DFT results

r2SCAN on rescaled RPBE geometries run on Co (Fm-3m), interstitial S, ferromagnetic, under 1 bar each of H2S and H2, if no compound forms (remark: not checked against measurements; this functional tends to overestimate metals' moments) finished: base-10 logarithm of the solid solubility of sulfur at 100 °C in atoms per matrix atom = -46.0, base-10 logarithm of the solid solubility of sulfur at 400 °C in atoms per matrix atom = -26.8, base-10 logarithm of the solid solubility of sulfur at 800 °C in atoms per matrix atom = -17.8
PBEsol on rescaled r2SCAN geometries run on Pt (platinum) (Fm3̄m, no. 225), S–vacancy complex, equilibrated vacancies, P_H₂S = P_H₂ = 1 bar, provided no compound phase forms (remark: not checked against measurements; run without spin, though r2SCAN would give the crystal moments) finished: base-10 logarithm of the solid solubility of sulfur at 100 °C in atoms per matrix atom = -17.8, base-10 logarithm of the solid solubility of sulfur at 400 °C in atoms per matrix atom = -10.5, base-10 logarithm of the solid solubility of sulfur at 800 °C in atoms per matrix atom = -7.0
PBEsol on rescaled r2SCAN geometries run on Ru₂Al₃ (I4/mmm, no. 139), Sᵢ, at 1 bar S₂, assuming no compound formation (remark: not checked against measurements) finished: base-10 logarithm of the solid solubility of sulfur at 100 °C in atoms per matrix atom = -21.9, base-10 logarithm of the solid solubility of sulfur at 400 °C in atoms per matrix atom = -14.7, base-10 logarithm of the solid solubility of sulfur at 800 °C in atoms per matrix atom = -11.3